rev-vdW-DF2 predicts that few-layer MoS2 (5 layers, stacking order AbA-BcB-AbA-CaC-AcA) (stacking sequence read from the bottom up, capital letters denote anions) (remark: not checked against measurements) has a mean electrostatic potential at layer 2's atoms minus layer 1's (from the bottom) of -51.2 mV, a mean electrostatic potential at layer 3's atoms minus layer 2's (from the bottom) of 61.5 mV, a mean electrostatic potential at layer 4's atoms minus layer 3's (from the bottom) of 61.5 mV and a mean electrostatic potential at layer 5's atoms minus layer 4's (from the bottom) of -9.0 mV.
HSE06 gives zinc- and zirconium-codoped wurtzite GaN, with 8.33% and 8.33% of cation sites occupied, respectively (stress-free, Ga40Zn4Zr4N48 SQS supercell, one configuration) (remark: not checked against measurements) an electromechanical coupling kt² of 3.6 %.
HSE06 gives Ag_i in wurtzite GaN [P63mc, no. 186] (remark: this charge state isn't settled) a distance from the Ag atom to its nearest neighbour, N (charge +2) of 2.07 Å.
transition-state theory on r²SCAN+rVV10 predicts that the etch step (*Ge)2(*SiH)GeH + HF(g) + HF(g) → (*Ge)2(*SiH)GeF + HF(g) + H2(g) (HF replacing H, with a second HF as the proton's relay) on Si0.5Ge0.5(100)-(2×1), with one H on each dimer atom (1.22 nm² cell) (remark: this method missed its lab check on barriers; one random arrangement of the alloy) has a log10 of the rate constant of crossing the barrier in s⁻¹ (from the adsorbed state, 25 °C) of -4.4, a log10 of the rate constant of crossing the barrier in s⁻¹ (from the adsorbed state, 250 °C) of 2.4 and a log10 of the rate constant of crossing the barrier in s⁻¹ (from the adsorbed state, 600 °C) of 6.0.
ωB97M-V//ωB97X-D3(BJ) gives the gas-phase ion-pair formation e⁻ + 1-C4H8 → CH3CHCHCH2⁺ + H⁻ + e⁻ (parent molecule: 1-butene) (remark: not checked against measurements) a thermochemical threshold energy at 0 K of 10.10 eV.
r2SCAN gives a Zn atom (bonded to 3 O and 1 H; to 4 O without the defect; 1.81 Å from the defect) at an O vacancy holding one H (charge +1; as H on metal; the missing O was bonded to 2 In and 2 Zn; nearest metals Zn at 1.8 Å, Zn at 2.0 Å, In at 2.3 Å, In at 2.6 Å and Ga at 3.4 Å) in non-crystalline In–Ga–Zn oxide with [In]:[Ga]:[Zn] = 2:1:1 (remark: not checked against measurements; a learned potential made the glass; without the cell's charged background, about 0.2 eV higher per unit of positive charge; with the core hole its sign may differ) an initial-state Zn 1s binding-energy shift (relative to its element's mean in the defect-free film) of 0.64 eV and an initial-state Zn 1s binding-energy shift (relative to the same atom without the defect) of 0.73 eV.
optB88-vdW//r²SCAN+rVV10 gives the reaction [C2H2N3]* + HfCp(NMe2)3 → NMe2* + [C2H2N3]Hf(C5H5)(NMe2)2 (HfCp(NMe2)3 = (cyclopentadienyl)tris(dimethylamido)hafnium) at a full inhibitor layer of 1,2,4-triazole (bound by triazole + OH* → C2H2N3* + H2O; 3.4 per nm²), less one molecule per cell, on amorphous SiO2 with 4.1 OH per nm² (1.45 nm² cell) (remark: not checked against measurements; one patch of a glass that a learned potential made; the slab has a lower form) a reaction energy (from the separated reactants to the separated products) of -0.68 eV.
collision-limit rate theory on r²SCAN-D4//ωB97X-D3(BJ) predicts that the insertion channel of the gas-phase SiCl2 + ScCl3 reaction leading to Sc(SiCl3)Cl2 (remark: the same calculation in ωB97M-V missed its lab check on rates; no saddle was found, and the real rate may be far lower; may be far slower at low pressure) has a log10 of an upper bound on the rate constant in cm³ molecule⁻¹ s⁻¹ (100 °C, high-pressure limit) of -9.5, a log10 of an upper bound on the rate constant in cm³ molecule⁻¹ s⁻¹ (200 °C, high-pressure limit) of -9.5, a log10 of an upper bound on the rate constant in cm³ molecule⁻¹ s⁻¹ (300 °C, high-pressure limit) of -9.5 and a log10 of an upper bound on the rate constant in cm³ molecule⁻¹ s⁻¹ (400 °C, high-pressure limit) of -9.4.
harmonic transition-state theory on rev-vdW-DF2 predicts that the reaction Ti(CH3)2Cp2* → Ti(CH3)Cp2* + CH3* on Si-terminated C49-TiSi2(021) (axes a < c < b) (remark: this method missed its lab check on barriers; only an estimate, as no saddle converged) has a log10 of the forward rate constant in s⁻¹ (200 °C) of 8.4, a log10 of the forward rate constant in s⁻¹ (300 °C) of 9.0, a log10 of the forward rate constant in s⁻¹ (400 °C) of 9.4, a log10 of the backward rate constant in s⁻¹ (300 °C, per site at unit coverages) of 3.2 and a log10 of the reaction probability per collision from the gas (300 °C) of 0.0.
r²SCAN+rVV10 predicts that the band of the twist of CH2 bonded to C and N (3 modes per cell) at the reacting site after the step Si-H* + Hf(NEtMe)4 → Si-Hf(NEtMe)3* + HNEtMe on H-passivated Si(100)-2×1 surface made up of H–Si–Si–H dimers (computational cell 1.2 nm² in area) (remark: the product may have lower forms) has a harmonic wavenumber (intensity-weighted mean) of 1333 cm-1.
HSE06 predicts that H interstitial in an electrode/dielectric/electrode stack of amorphous Al2O3 between TiN(001) (1.1 Å from the outermost electrode layer at interface 1, areal density 8.6×10¹³ cm⁻²) (remark: one site in one model; not checked against measurements) has a formation energy at the electrode's Fermi level (against H2 molecules) of 0.86 eV.
r²SCAN+rVV10 gives h-BN-like ZnO with 50% Ca substitution on the cation sublattice, layers constrained to be planar (stress-free, Zn24Ca24O48 SQS supercell, one configuration) a volume per cation site of 27.18 Å³ and a c/a ratio of 1.267.
HSE06+rVV10 on r²SCAN+rVV10 geometries predicts that Sb single atom on pristine 1H-phase MoTe2 monolayer, free-standing (adsorption site, 63-atom periodic sheet) has a highest filled level relative to the vacuum (on the atom's side) of -4.78 eV and a lowest empty level relative to the vacuum (on the atom's side) of -3.99 eV.
r²SCAN+rVV10 predicts that CF4 adsorbed on a free monolayer of h-BN (coverage 0.74 per nm², intact) (remark: not checked against measurements) has an adsorption energy (negative if bound) of -0.21 eV.
HSE06-D3(BJ)//r²SCAN+rVV10 gives the reaction MoO2Cl2 → MoO2Cl* + Cl* (dissociative adsorption) on InAs(110) surface without adsorbates (slab model with a 1.57 nm² lateral cell) (remark: r2SCAN+rVV10 missed its lab check on barriers) an activation barrier (from the adsorbed state) of 0.22 eV, a transition-state energy (relative to the separated reactants) of -1.39 eV and a reverse barrier of 0.53 eV.
harmonic transition-state theory on r²SCAN+rVV10//rev-vdW-DF2 predicts that the dissociation of adsorbed NHN into adsorbed N2 and H on Ni(111) (remark: the same calculation in rev-vdW-DF2 missed its lab check on barriers) has a log10 of the forward rate constant in s⁻¹ (200 °C) of 8.1, a log10 of the forward rate constant in s⁻¹ (300 °C) of 9.0, a log10 of the forward rate constant in s⁻¹ (400 °C) of 9.6 and a log10 of the backward rate constant in s⁻¹ (300 °C, per site at unit coverages) of -3.2.
rev-vdW-DF2 predicts that CoO(CH2CHCH2) adsorbed on the Co(0001) surface has a net Bader charge on the adsorbate of -1.01 e, a work function change on adsorption (one adsorbate per 0.85 nm²) of -0.93 eV and a highest harmonic wavenumber of the adsorbate of 3077 cm-1.
r²SCAN+rVV10 predicts that Cl-substituted bixbyite In2O3(111) (initially bare, 6.8 O nm⁻² replaced, 2 Cl for each) (periodic surface cell, 1.78 nm² in area) (remark: a rebuilt layer, which a real surface needn't reach) has a highest occupied level of the slab's upper half (relative to vacuum) of -7.91 eV and a lowest unoccupied level of the slab's upper half (relative to vacuum) of -4.93 eV.
LAK on r²SCAN geometries gives an O atom (bonded to 2 In, 1 Ga and 1 Zn at 1.93 to 2.27 Å) in amorphous In-Ga-Zn oxide (In:Ga:Zn = 1:2:1) (defect-free, quenched sample 2) (remark: such values missed their lab check; a learned potential made the glass) a quadrupole coupling C_Q of ¹⁷O of -1.85 MHz.
HSE06 (partly with r²SCAN force constants) + T-matrix and Boltzmann transport predicts that Ge on Zn's site in wurtzite ZnO [P63mc] (charge +2, no free-carrier scattering, 1e20 defects/cm³) (remark: the same calculation in r2SCAN missed its lab check on dopants that give free carriers; the longest shear waves are probably too slow) has a mean phonon-defect scattering rate from the mass change alone (0.5 THz) of 0.00013 ns⁻¹ and a mean phonon-defect scattering rate from the mass change alone (1 THz) of 0.0021 ns⁻¹.
ωB97M-V//ωB97X-D3(BJ) gives the gas-phase oxidative addition Pt(CH3)2(cod) + NH3 → PtH(CH3)2(NH2)(cod) (cod: 1,5-cyclooctadiene) (remark: this method missed its lab check on transition metals' reaction enthalpies; the path may end in a higher isomer of the product) a reaction enthalpy at 298 K of 127.1 kJ/mol, a Gibbs energy of reaction at 100 °C and 1 bar of 183.6 kJ/mol, a Gibbs energy of reaction at 200 °C and 1 bar of 198.8 kJ/mol, a Gibbs energy of reaction at 300 °C and 1 bar of 213.9 kJ/mol and a Gibbs energy of reaction at 400 °C and 1 bar of 228.9 kJ/mol.
LDA on PBEsol geometries predicts that randomly distributed Al_W substitutional defects in W [Im-3m, no. 229] (concentration of 6.0 per 100 host sites) has a density of states at the Fermi level of 0.43 states/(eV atom).
r2SCAN predicts that layered hexagonal (held flat) GaN with Ca on 6.25% of the cation sites and compensating vacancies on 2.08% of the N sites (stress-free, one quasi-random Ga45Ca3N47 cell) (remark: not checked against measurements) has an energy relative to the wurtzite phase of 411.5 meV per formula unit.
PBE0-D3(BJ)/SMD//B3LYP-D4 predicts that the aqueous cleavage of the Hf-O bond of Hf(OH)3-OY(OH)2(H2O) (a cluster model of doped or mixed HfO2) by HF2⁻ (3 further explicit waters, etchant at 1 mol/L, a path on which the metal first binds the new group) (remark: this method missed its lab check; rough, as its top isn't a saddle; the metal has fewer neighbors than in many solids, so may react far more easily than its film; the metal may hold too few waters; ωB97M-V's barriers on metals are below measured ones; forms with a further bridge, which can be much lower, were left out) has a Gibbs energy barrier at 25 °C (largest rise from the reactants or any minimum reached first) of 41.9 kJ/mol and a log10 of the Eyring rate per bond in s⁻¹ (25 °C, 1 mol/L of etchant) of 5.5.